crystal & method & result \\
\hline
Al(111) with a LuIr2(110) overlayer & r2SCAN+rVV10 & ideal work of separation 4.26 J/m²; shortest interfacial contact distance 2.36 Å; work function of LuIr2 minus that of Al 0.677 eV \\
SnO on SnSe2 & r2SCAN+rVV10 & E_b 11.0 meV Å⁻²; vertical distance between the layers 3.77 Å; interface dipole barrier -0.107 eV \\